formula	system	method	remark	log10 of the unblocked reaction probability per gas-surface encounter at 300 °C (no blocking by the layer)
bond-breaking step (CH3)2NNH2* → CH3N(CH2)NH2* + hydrogen adatom on molybdenum (110) with a preadsorbed CH2CHCHCH2 density of 1.8 nm⁻²	lateral cell area: 1.12 nm²	harmonic transition-state theory on rev-vdW-DF2	this method missed its lab check on clean surfaces' barriers; any barrier to entering the layer is left out; may be too fast, as any rise to the separated fragments isn't counted	0.0
HI* → H* + I* on I-precovered Ru(0001) (5.9 I atoms/nm²)	lateral cell area: 1.02 nm²	harmonic transition-state theory on r2SCAN+rVV10//rev-vdW-DF2	the same calculation in rev-vdW-DF2 missed its lab check on clean surfaces' barriers; any barrier to entering the layer is left out; the saddle is mainly another motion than the bond's breaking	0.0